At the HSE06@PBE level, MoSSe (No. 164) shows a computed direct gap Eg,dir of 2.153 eV.
At the HSE06@PBE level, ordered ZnSe₀.₅Te₀.₅ (No. 6) shows a computed band gap of 1.87 eV. In the lab, ZnSe0.5Te0.5 (alloy, F-43m) shows a band gap of 2.3 eV.
At the PBE level, MgCd₂ZnO₄ (No. 156) (biaxially strained by +1.2% in the (101̄0) plane) shows a strain energy of 1.719 meV atom⁻¹ and an average in-plane stress (σxx + σyy)/2 (tensile > 0) of 1.627 GPa.
At the r2SCAN0 level, Sr₂CaF₆ (No. 71) (biaxially strained by +2.4% in the (001) plane) shows a computed band gap of 10.09 eV.